Q: What does DFT-r2SCAN give for LiSi2BO6 (C2, monoclinic)?
A: The volumetric mass density is 2.66 g/cm3, the energy above the lowest-energy combination of other phases is 36 meV/atom and the cohesion energy is 6.23 eV atom⁻¹.